Simulation summary

CsThS2F (P21/m); PET-MAD-S 1.6 (machine-learned potential); volume 32.0 Å³/atom
tetragonal PbSnCd₂P₄ (I4̄); MS1; volume 26.5 Å³/atom